Simulation summary

HSE06 with spin-orbit coupling where it matters, at 300 K predicts that trigonal SrBi2O6 (space group P-31m, No. 162) has a density-of-states mass of the electrons in HSE06 of 0.42 mₑ.
DFT-r2SCAN gives orthorhombic Ti2AlSi3 (space group Amm2, No. 38) a mean surface energy of the equilibrium shape of 1.78 J/m², a share of the equilibrium shape on its main form of face of 34.5 %, a flatness of the equilibrium shape of 1.05, an elongation of the equilibrium shape of 1.1, a sphericity of the equilibrium shape of 0.95 and a formation energy of a 5 nm particle of -0.348 eV per atom.
DFT-r2SCAN predicts that tetragonal KMgSb (space group P4/nmm, No. 129) has a calculated band gap of 1.73 eV.
r²SCAN+rVV10 gives a neutral selenium vacancy (V_Se) in triclinic CsHg4Ga5Se12 (space group P1, No. 1) a change of the net moment by a vacancy of 0.00 μB.
DFT-r2SCAN gives monoclinic Gd2PdAl3(013) surface (space group P21/m, No. 11) a surface energy of 1.32 J/m².
DFT-r2SCAN predicts that tetragonal BaAu4Al4 (space group I4/m, No. 87) has a magnetic moment of 0.00 μB per atom.
r²SCAN+rVV10 gives tetragonal Cr2Rh3 (space group I4/mmm, No. 139) a formation energy of -0.12 eV per atom.
DFT-r2SCAN gives orthorhombic SrPtIn(101) surface (space group Pnma, No. 62) (remark: on (101), next to Pt and Sr) a barrier to splitting adsorbed N2 in r2SCAN of 3.02 eV, a barrier to splitting gaseous N2 in r2SCAN of 2.85 eV and a transition-state energy for splitting N2 in r2SCAN of 2.853 eV.